Simulation summary

Cu2ZnSiS4 (Pmn21), calcium substituting for copper, sublattice concentration 1/8 by r²SCAN → energy of substitution -0.77 eV